Simulation summary

orthorhombic Ag3PTe4 (space group Pmn2_1, no. 31), (100) surface, 8.7 Å thick film / BLYP / electron affinity (EA) 3.3 eV
Ca3HfZr2N6 (space group C2/m), (100) surface, 7.0 Å film / r²SCAN+rVV10 / electron affinity (EA) 2.2 eV
tetragonal Ag2BeI4 (space group I-42m, no. 121), (101) surface, 5.6 Å thick film / DFT (LDA) / electron affinity (EA) 3.3 eV
InGa3N3As (space group Cm), (010) surface, 7.0 Å film / DFT-PBEsol / electron affinity (EA) 4.5 eV
tetragonal AlLiO2 (space group I4_1/amd, no. 141), (110) surface, 5.5 Å thick film / PBEsol+D3(BJ) / electron affinity (EA) 2.0 eV
orthorhombic Mg2C3 (space group Pnnm, no. 58), (100) surface, 15.8 Å thick film / DFT-PBEsol / electron affinity (EA) 3.5 eV
monoclinic Ga3NAsSb (space group Cm, no. 8), (010) surface, 7.6 Å thick film / hybrid DFT (HSE06) / electron affinity (EA) 3.6 eV
hexagonal ordered InSe0.5S0.5 (space group P6_3mc, no. 186), nanosheet, 2-layer stack / HSE06+D3 / electron affinity (EA) 4.2 eV
trigonal As2Se3 (space group P-3m1, no. 164), nanosheet, 3-layer stack / HSE06+D3 / electron affinity (EA) 4.5 eV
monoclinic PbLiCsSe2 (space group C2/m, no. 12), (001) surface, 9.8 Å thick film / r²SCAN+rVV10 / electron affinity (EA) 2.1 eV
TlAlPo2 (space group I4/mcm), (101) surface, 10.7 Å film / DFT (LDA) / electron affinity (EA) 3.8 eV
orthorhombic NbAgRb2S4 (space group Fddd, no. 70), (010) surface, 6.8 Å thick film / DFT-PBEsol / electron affinity (EA) 2.7 eV